## Si₅C [P-4m2, no. 115], neutral silicon vacancy (site 2 of 6), simulation box of 48 atoms
LDA results
remark: doubtful
average DOS within approximately ±0.4 eV of the Fermi level: 0.134 states/eV per atom

## Y₂Au₃Al₄Sn [C222, no. 21]
PBEsol results
remark: doubtful: it relaxed to a cell whose proportions differ from the given one's by over 8%
average DOS within approximately ±0.4 eV of the Fermi level: 0.316 states/eV per atom

## ScVPd₁₄ [P4/mmm, no. 123], neutral scandium on the palladium site (site 3 of 5), simulation box of 32 atoms
AM05 results
average DOS within approximately ±0.4 eV of the Fermi level: 1.042 states/eV per atom
spin polarization near the Fermi level: 7.76 %
total spin magnetic moment of the cell: 1.924 μ_B
largest single-site spin moment (m_max): 0.814 μ_B

## Y₂Ag₂Ga₃ [C2/m, no. 12]
PBEsol results
average DOS within approximately ±0.4 eV of the Fermi level: 0.471 states/eV per atom
G_Hill: 44.38 GPa
Hill Young's modulus E_H: 114.0 GPa
Poisson's ratio from the Hill-averaged bulk and shear moduli: 0.285
polycrystalline longitudinal sound velocity: 4.490 km/s
polycrystalline shear wave velocity: 2.463 km/s